Computed values

LaYAsSb in R3m, neutral yttrium antisite on the lanthanum site (YLa), 28-atom host supercell
functional: PBEsol
DOS within ~0.4 eV of E_F: 0.189 states/eV per atom

ZnCu3O4 in Pm-3m
functional: r2SCAN
DOS within ~0.4 eV of E_F: 0.537 states/eV per atom

Y2IrRh in P4/mmm
functional: HSEsol
DOS within ~0.4 eV of E_F: 0.317 states/eV per atom

Mg8In in I4/mmm, neutral magnesium vacancy (VMg) (next to 1 In and 11 Mg), 27-atom host supercell
functional: OFR2
DOS within ~0.4 eV of E_F: 0.427 states/eV per atom

La4Ir3Ga in Pmm2
functional: PBEsol
DOS within ~0.4 eV of E_F: 0.609 states/eV per atom

Ba2Au3Ge in Pmm2
functional: r2SCAN
DOS within ~0.4 eV of E_F: 0.501 states/eV per atom

Y2InSn2 in P4/mbm
functional: GAM
DOS within ~0.4 eV of E_F: 0.527 states/eV per atom

Ti2Sn in P63/mmc, antimony-on-tin substitution (SbSn), 6.25% Sb doping
functional: TASK
DOS within ~0.4 eV of E_F: 0.731 states/eV per atom

φ-Mn3Al10, cobalt-on-manganese substitution (CoMn), 1 out of 6
functional: TM
DOS within ~0.4 eV of E_F: 0.454 states/eV per atom
spin polarization near the Fermi level: -3.39 %
total spin magnetic moment of the cell: 7.156 μB
largest local magnetic moment (spin contribution): 1.672 μB

Ba2Au3Sn4As in P-4m2, neutral Ba vacancy, 30-atom cell
functional: TASK
DOS within ~0.4 eV of E_F: 0.390 states/eV per atom

Sc4PdNi2Cu in R-3m, neutral Pd vacancy, 32-atom cell
functional: OFR2
DOS within ~0.4 eV of E_F: 0.725 states/eV per atom

NbIr3 in Pm-3m, chromium-on-iridium substitution (CrIr), 1 out of 24
functional: r2SCAN+rVV10
DOS within ~0.4 eV of E_F: 0.392 states/eV per atom
spin polarization near the Fermi level: -2.13 %
total spin magnetic moment of the cell: 2.649 μB
largest local magnetic moment (spin contribution): 2.735 μB

Ti2InN in R3m, neutral indium vacancy (VIn), 28-atom host supercell
functional: r2SCAN
DOS within ~0.4 eV of E_F: 0.600 states/eV per atom

Ba2NiBiO6 in Fm-3m
functional: HSE06
remark: doubtful
DOS within ~0.4 eV of E_F: 0.098 states/eV per atom

Cr4VTe8 in P-3m1
functional: HSE06
DOS within ~0.4 eV of E_F: 0.250 states/eV per atom
spin polarization near the Fermi level: 46.43 %
largest local magnetic moment (spin contribution): 3.357 μB

Sn2SiGe3 in Pmm2, phosphorus-on-germanium substitution (PGe) (next to 2 Ge and 2 Si), 1 out of 12
functional: PBEsol
DOS within ~0.4 eV of E_F: 0.206 states/eV per atom

La2RuPt3P4 in P-4m2, neutral P interstitial, 30-atom cell
functional: r2SCAN+SOC
DOS within ~0.4 eV of E_F: 0.347 states/eV per atom

W3Cr2N5 in P-6m2, neutral tungsten vacancy (VW) (site 1 of 2), 40-atom host supercell
functional: rMS-RPBEl
DOS within ~0.4 eV of E_F: 0.632 states/eV per atom

Al5P4Sb in C2/m
functional: r2SCAN-L
DOS within ~0.4 eV of E_F: 0.232 states/eV per atom

In4AlN2As3 in Cm, silicon-on-indium substitution (SiIn) (next to 4 As), 1 out of 12
functional: PBEsol
DOS within ~0.4 eV of E_F: 0.131 states/eV per atom

SnSi7C2Ge6 in Imm2, neutral Sn-on-Si antisite (next to 2 C and 2 Ge), 32-atom cell
functional: AM05
DOS within ~0.4 eV of E_F: 0.201 states/eV per atom

scandium digermanide in Fddd
functional: PBEsol
DOS within ~0.4 eV of E_F: 0.420 states/eV per atom

InB4Sb5 in Cm, Si substituting for B (site 2 of 2), 1 in 12
functional: r2SCAN+SOC
DOS within ~0.4 eV of E_F: 0.178 states/eV per atom

V2W3CN4 in Amm2, oxygen-on-nitrogen substitution (O(N)) (site 3 of 4), 1 out of 20
functional: r2SCAN+SOC
remark: doubtful: the average over energy may be far from the value at the Fermi level itself, and can even change the other way
DOS within ~0.4 eV of E_F: 0.397 states/eV per atom

Hf3TiBi2P2 in P3m1, O substituting for P (next to 3 Hf and 3 Ti), 25% O
functional: LDA
DOS within ~0.4 eV of E_F: 0.458 states/eV per atom

MgPd4Sb in C2/m, neutral palladium vacancy (VPd) (next to 3 Mg, 7 Pd and 2 Sb), 36-atom host supercell
functional: r2SCAN
DOS within ~0.4 eV of E_F: 0.361 states/eV per atom

Ti9MnGe7 in P3, near configuration
functional: HSEsol
DOS within ~0.4 eV of E_F: 0.424 states/eV per atom
spin polarization near the Fermi level: 0.48 %
total spin magnetic moment of the cell: 4.626 μB
largest local magnetic moment (spin contribution): 3.997 μB

ScWCr4 in F-43m
functional: PBEsol
DOS within ~0.4 eV of E_F: 0.738 states/eV per atom
Voigt–Reuss–Hill shear modulus: 88.73 GPa
VRH Young's modulus: 236.0 GPa
stiffness matrix element C11: 336.0 GPa
stiffness matrix element C12: 178.2 GPa
stiffness matrix element C44: 95.95 GPa

Mo4Co3 in P6/mmm
functional: HSE06
DOS within ~0.4 eV of E_F: 0.638 states/eV per atom
Voigt–Reuss–Hill shear modulus: 82.32 GPa
VRH Young's modulus: 225.9 GPa
stiffness matrix element C11: 392.2 GPa
stiffness matrix element C12: 335.9 GPa
stiffness matrix element C13: 143.7 GPa

Zr3O in P6322, bismuth-on-zirconium substitution (BiZr), 1 out of 18
functional: r2SCAN+SOC
DOS within ~0.4 eV of E_F: 0.650 states/eV per atom

Co21B6Sn2 in Fm-3m, manganese-on-cobalt substitution (MnCo) (12-fold site), 1 out of 21
functional: r2SCAN
DOS within ~0.4 eV of E_F: 0.865 states/eV per atom
spin polarization near the Fermi level: -51.01 %
total spin magnetic moment of the cell: 28.42 μB
largest local magnetic moment (spin contribution): 3.611 μB

copper germanium sulfide in Imm2
functional: LDA
DOS within ~0.4 eV of E_F: 0.123 states/eV per atom